{"compound": "W2MoN5", "space_group": "P31m", "method": "r²SCAN", "energy of formation [eV/atom]": -0.46}
{"compound": "K8Pb2O7(O2)", "space_group": "P1", "system": "(001) surface plane", "method": "r²SCAN", "remark": "may be polar", "surface energy [J/m2]": 0.50}